Computed values

Within HSE03, MnRhNiGa [F-43m] is found to have a magnetic moment per atom of 1.28 μB/atom.
Within HISS, a (10$\bar{1}$1)-oriented SrMn$_{2}$F$_{6}$ surface [P$\bar{3}$1m] (10.5 Å thick film) is found to have a magnetic moment per atom of 1.11 μB/atom.
a (1 1 0)-oriented In$_{2}$MnZr$_{2}$Se$_{6}$ surface [C2/m] (10.9 Å thick film) was studied in HSE06, where its magnetic moment per atom equals 0.45 μB/atom.
FeGeOS [P2$_{1}$2$_{1}$2$_{1}$] was studied in HSE06, where its magnetic moment per atom equals 0.50 μB/atom.
Within r2SCAN, a (10$\bar{1}$0)-oriented Y$_{3}$MnAl$_{3}$Ge$_{2}$ surface [P$\bar{6}$2m] (11.9 Å thick film) (remark: not the ground state) is found to have a magnetic moment per atom of 0.34 μB/atom.
a (1 1 0)-oriented Pt$_{3}$Ni$_{2}$Au surface [P4/mmm] (7.7 Å thick film) was studied in r2SCAN, where its magnetic moment per atom equals 0.48 μB/atom.
Dy$_{2}$AuAl$_{6}$Si$_{4}$ [R$\bar{3}$m] was studied in PBEsol+SOC (remark: not the ground state), where its magnetic moment per atom equals 0.69 μB/atom.
Within HSEsol, a (0001)-oriented Fe$_{4}$Co$_{3}$ surface [R$\bar{3}$m] (5.7 Å thick film) is found to have a magnetic moment per atom of 2.52 μB/atom.
Within HSE12s, a slab model of the (110) surface of TiPt$_{2}$Al (ca. 8 Å thick, outermost aluminum exchanged for gallium) is found to have a magnetic moment per atom of 0.31 μB/atom.
a (11$\bar{2}$0)-oriented NaCrSe$_{2}$ surface [R3m] (5.6 Å thick film) was studied in PBEsol, where its magnetic moment per atom equals 0.75 μB/atom.
Within r²SCAN+rVV10, the (101) surface of RhNi4 [I4/mmm] (10.0 Å film) is found to have a magnetic moment per atom of 0.83 μB/atom.
Ru$_{6}$Cu$_{2}$IrCo$_{6}$ [Cm] was studied in PBEsol (remark: not the ground state), where its magnetic moment per atom equals 0.44 μB/atom.
Within WC, a (1 1 0)-oriented VMn$_{5}$Ga$_{4}$ surface [P4/mmm] (8.0 Å thick film) (remark: doubtful) is found to have a magnetic moment per atom of 1.13 μB/atom.
Within DD-RSH-CAM, YMn3Ga4O12 [Im-3] (remark: not the ground state) is found to have a magnetic moment per atom of 0.60 μB/atom.
a (1 0 0)-oriented TlNiO$_{3}$ surface [Pnma] (8.0 Å thick film) was studied in HSE06, where its magnetic moment per atom equals 0.20 μB/atom.
A slab model of the (100) surface of SrFeCoSi$_{2}$ (≈12-Å-thick layer) was studied in PBEsol, where its magnetic moment per atom equals 0.14 μB/atom.